Simulation summary

MACE-MPA-0 (machine-learned potential) gives tetragonal ordered MnGa0.5Al0.5Pb (space group P4mm) a mean atomic volume of 20 Å³/atom. SevenNet-l3i5 (machine-learned potential) predicts that tetragonal Ga2BC2 (space group I4/mmm) has a mean atomic volume of 11 Å³/atom. MACE-MPA-0 (machine-learned potential) gives hexagonal Ag3Cu3Sn2 (space group P-6m2) (+1.2% [1-100] uniaxial strain) a mean atomic volume of 17 Å³/atom. SevenNet-l3i5 (machine-learned potential) gives rhombohedral YAl2GaO6 (space group R3) a mean atomic volume of 10 Å³/atom. MACE-MPA-0 (machine-learned potential) predicts that tetragonal ordered Sr0.5Ca0.5TiO3 (space group P4mm) (under biaxial strain of +3.6% in the (001) plane) has a mean atomic volume of 13 Å³/atom. PBEsol gives cubic ThBi (space group Pm-3m) a mean atomic volume of 29 Å³/atom. PBEsol gives trigonal ordered HfW0.5Mo1.5N3 (space group P3m1) (+1.6% [0001] uniaxial strain) a mean atomic volume of 10 Å³/atom. PBEsol predicts that cubic GdY3Ni4Sb4 (space group P-43m) has a mean atomic volume of 21 Å³/atom. PBE predicts that trigonal Ga2InN3 (space group P-3m1) (+1% [11-20] uniaxial strain) has a mean atomic volume of 11 Å³/atom. PBEsol gives KScNb2O6 (space group Amm2) a mean atomic volume of 13 Å³/atom. LDA predicts that TaReS2Se2 (space group P3m1) has a mean atomic volume of 18 Å³/atom. PBEsol predicts that PbCaZrRuO6 (space group F-43m) has a mean atomic volume of 13 Å³/atom. PBEsol gives InAlAs2 (space group Amm2) a mean atomic volume of 20 Å³/atom. PBEsol+U predicts that orthorhombic ordered PbHf0.5Ti0.5O3 (space group Imm2) has a mean atomic volume of 13 Å³/atom. CHGNet 0.3.0 (machine-learned potential) gives AlGaPAs (space group Pmc21) a mean atomic volume of 22 Å³/atom. PET-OMat-S (machine-learned potential) gives CoPdSi (space group F-43m) a mean atomic volume of 14 Å³/atom.